DFT results

According to DFT-r2SCAN, Au2SnSb (gold tin antimonide) [P4/mmm, tetragonal] has a L* of 92, a color coordinate a* of -2, a colour coordinate b* of -2 and a C* value in CIELAB color space of 2.